{"compound": "H6O2ICl", "space_group": "R3m", "system": "(0001)-plane biaxial strain: -3%, cell clamped out of plane", "method": "r2SCAN+rVV10", "energy relative to the unstrained cell [meV/atom]": 5.211, "mean in-plane stress, positive in tension [GPa]": -1.799}